| Crystal | Space group | Case | Functional | Remark | Result |
|---|---|---|---|---|---|
| Ca4 F2 O7 Si2 | P2₁/c | S_F center, site 4e at 0.43 0.51 0.6 | r²SCAN with HSE06 band edges | - | N_unpaired (q = +3) 0.00; N_unpaired (q = +2) 1; N_unpaired (q = +1) 0.00; N_unpaired (q = 0) 1; N_unpaired (q = -1) 0.00 |
| Ag1 Mg1 O4 V1 | Pnma | Vac_V center | r²SCAN with HSE06 band edges | further charges may be stable | N_unpaired (q = +3) 0.00; N_unpaired (q = +2) 1; N_unpaired (q = +1) 4; N_unpaired (q = -2) 3; N_unpaired (q = -4) 1; N_unpaired (q = -5) 0.00 |